{"compound": "TaNi6Ga", "space_group": "P4/mmm", "method": "LDA", "remark": "doubtful: the average over energy may be far from the value at the Fermi level itself, and can even change the other way", "DOS near EF (about ±0.4 eV) [states/eV per atom]": 0.426}
{"compound": "La2PtAu3Al4", "space_group": "P-4m2", "method": "r2SCAN", "DOS near EF (about ±0.4 eV) [states/eV per atom]": 0.525}
{"compound": "GeCr2VSe6", "space_group": "R3", "method": "r2SCAN", "DOS near EF (about ±0.4 eV) [states/eV per atom]": 0.331, "degree of spin polarisation around EF [%]": 37.91, "maximum local spin moment [μ_B]": 3.049}
{"compound": "Sc3C2", "space_group": "P-3m1", "system": "sulfur incorporated on the carbon sublattice (S_C), sublattice concentration 1/14", "method": "AM05", "DOS near EF (about ±0.4 eV) [states/eV per atom]": 0.487}